TlFeCl6 (R-3, #148) was studied in r2SCAN meta-GGA, where its magnetic moment equals 0.63 μB/atom.

Within optB86b-vdW, LiVIrAl (F-43m, #216) is found to have a longitudinal speed of sound in a polycrystal of 5.835 km/s, a transverse speed of sound in a polycrystal of 3.290 km/s and an elastic Debye temperature of 460.7 K.

Within DFT-LDA, HfPt2Se6 (C2/m, #12) (remark: doubtful: it includes the strain energy of another functional's geometry) is found to have a formation energy of -0.65 eV/atom.

Within SevenNet-l3i5 (machine-learned potential), Ti2CoPd3Ge3 (Amm2, #38) (remark: without LO-TO splitting) is found to have a highest zone-center phonon of 259 cm-1.

Within PET-OMat-S (machine-learned potential), PdAuSb4 (P4/mmm, #123) is found to have a shear modulus (Hill average) of 11.13 GPa, a Young's modulus (Hill average) of 31.83 GPa, an elastic constant C11 of 92.01 GPa, an elastic constant C12 of 71.88 GPa, an elastic constant C13 of 61.50 GPa and an elastic constant C33 of 102.0 GPa.

Within r2SCAN meta-GGA, AuPd2CuSn2 (P3m1, #156) (+0.5% uniaxial strain parallel to [1-100]) (remark: doubtful: the cells may differ in a second way, such as a distortion that only some of them made, so their differences needn't come from the stated change) is found to have a shortest distance from Cu to its first shell of neighbours of 2.653 Å.

ordered Cs0.5Na0.5O (C2/c, #15) was studied in DFT-LDA (remark: doubtful: it includes the strain energy of another functional's geometry), where its formation energy equals -1.35 eV/atom.

Within DFT-LDA, CsRbPdC2 (P3m1, #156) is found to have a volume of 25.7 Å³/atom.

TiMnSe4 (C2/m, #12) was studied in r2SCAN meta-GGA, where its magnetic moment equals 0.51 μB/atom.

RbPuCO5 (P6_3/mmc, #194) was studied in DFT (PBEsol), where its lowest optical phonon at the zone centre (negative if imaginary) equals 39.53 cm⁻¹.

Within r2SCAN meta-GGA, Cs2LiCrH6 (P-3m1, #164) (AFM, alternating (10-11) planes) is found to have a largest spin moment on one atom of 3.018 μB and an energy relative to the ferromagnetic start of 0.63 meV per Cr atom.

lithium arsenate (P-43n, #218) (-1.5% isotropic strain within the (001) plane) was studied in HSE06 hybrid DFT, where its calculated band gap equals 6.08 eV.

Co2Ag2Ir3 (Cm) was studied in HSEsol (remark: doubtful: it relaxed to a cell whose proportions differ from the given one's by over 8%), where its density of states within about 0.2 eV of the Fermi level equals 0.347 states/eV per atom, its spin polarisation near the Fermi level equals -1.20 % and its largest spin moment on one atom equals 2.340 μB.

FeAlO4 (I4_1md, #109) was studied in DFT (PBEsol), where its volume equals 8.9 Å³/atom.

CuPtCo2O4 (P2/m) was studied in DFT (PBEsol), where its formation energy equals -0.93 eV/atom.

Within DFT (PBEsol), BaCu4Sb2 (R-3m, #166) is found to have a volume of 19.9 Å³/atom.

C12H12Cl4N2Pd (P-1, #2) was studied in rev-vdW-DF2, where its calculated smallest direct gap equals 1.178 eV.

Within MS-PBEl, monoclinic cobalt monogermanide (C2/m, #12) is found to have a density of states within about 0.2 eV of the Fermi level of 0.474 states/eV per atom.

Zn3In3Si2TaO14 (P321, #150) was studied in DFT (PBEsol), where its volume equals 12.2 Å³/atom.

Within HSE06 hybrid DFT, KNa4Cl5 (Immm) is found to have a calculated band gap of 6.30 eV.

Within rev-vdW-DF2, thiourea (P4/nmm, #129) is found to have a bulk modulus of 21 GPa.

Within DFT (PBEsol), mercury selenide (P3_221, #154) (under uniaxial strain of +2.4% in the [1-100] direction, other dimensions fixed) is found to have an energy relative to the unstrained cell of 1.891 meV/atom and a uniaxial stress, positive in tension of 0.987 GPa.

Within DFT (PBEsol), VNi3Se4 (Imm2, #44) is found to have a magnetic moment of 0.07 μB/atom.

CaIn2Sb (P4/mmm) (on the lattice of CaIn2Bi) was studied in LAK (remark: doubtful), where its mean Fermi velocity equals 7.298 10⁵ m/s.